Ti5Al2C3 MAX phase was studied in SevenNet-l3i5 (machine-learned potential), where its volume equals 13 Å³/atom.
monoclinic Ga2AlBN4 (space group Pm, #6) was studied in PET-OMat-S+D3(BJ) (machine-learned potential), where its energy of formation equals -0.8 eV/atom.